AlIn<sub>2</sub>La<sub>6</sub> [P-62m, hexagonal]
functional: DFT (r2SCAN)
a-axis lattice constant: 8.584 Å
lattice parameter c: 4.717 Å
mass density: 6.013 g/cm³
average distance from each atom to its closest neighbor: 3.316 Å
shortest nearest-neighbor distance: 3.212 Å

Al<sub>3</sub>Fe<sub>8</sub> [R-3m, rhombohedral], (10-11)-oriented surface, 3.4 Å slab
functional: PBEsol+SOC
specific surface energy: 2.6 J m-2